Task: estimate the PBE+U result for Rb2CrSi3O9 in P1.
Answer: lattice parameter a 7.786 Å, b lattice parameter 7.799 Å and c 7.810 Å

Q: What does GGA-PBEsol give for NbHf3O8 in Pm-3m, No. 221 (at a pressure of 4.5 GPa)?
A: The lattice parameter a is 4.996 Å, the mass per unit volume is 10.07 g/cm^3, the average distance from each atom to its closest neighbor is 2.154 Å, the d_min(O–first shell) is 2.150 Å, the longest O–X distance (X = first-shell neighbor) is 2.168 Å and the volumetric change is -1.574 %.

Task: estimate the PBE+U result for TiEuGe3O9 in P-6c2, No. 188.
Answer: lattice parameter a 6.757 Å and c 10.36 Å

Q: What does GGA-PBEsol give for Mo2W3 in I4/mmm, No. 139?
A: The lattice parameter a is 3.145 Å, the c is 15.74 Å, the mass per unit volume is 15.86 g/cm^3 and the average distance from each atom to its closest neighbor is 2.722 Å.